Simulation summary

Q: What does HISS give for Cd₄Hg₂S₃TeSe₂ (Cm, monoclinic) ((001)-plane biaxial strain: -3.6%, cell clamped out of plane)?
A: The calculated smallest direct gap is 1.082 eV, the energy relative to the unstrained cell is 30.65 meV/atom and the mean in-plane stress, positive in tension is -5.263 GPa.

Q: What does DFT-r2SCAN give for La₇In (Fm3̄m, cubic)?
A: The volume is 34.1 Å³ per atom.

Q: What does DFT (LDA) give for LiCdSb (F-43m)?
A: The energy of formation is -0.39 eV per atom.

Q: What does r²SCAN+D4 give for In₃Al₃P₅Sb (Cm, monoclinic)?
A: The volume is 24.2 Å³ per atom.

Task: estimate the DFT-r2SCAN result for VRu₂Si (Fm3̄m, cubic) (P = 7.5 GPa) (remark: not the ground state).
Answer: lowest optical phonon at the zone centre (negative if imaginary) 270.4 cm⁻¹

Task: estimate the SevenNet-l3i5 (machine-learned potential) result for TaRh₂ (Cmcm, orthorhombic) (-3.6% isotropic strain within the (010) plane).
Answer: energy relative to the unstrained cell 38.35 meV/atom and mean in-plane stress, positive in tension -12.29 GPa

Q: What does PET-OMat-S (machine-learned potential) give for Mn₅Hg₂S₆Se (Imm2, orthorhombic) (remark: not the ground state)?
A: The volume is 24.2 Å³ per atom.

Task: estimate the vdW-DF2 result for Rb₂AsOF₅ (I4mm, tetragonal).
Answer: elastic constant C33 29.12 GPa, elastic constant C44 8.43 GPa, Poisson's ratio (Hill average) 0.339, longitudinal speed of sound in a polycrystal 2.949 km/s, transverse speed of sound in a polycrystal 1.455 km/s and elastic Debye temperature 184.9 K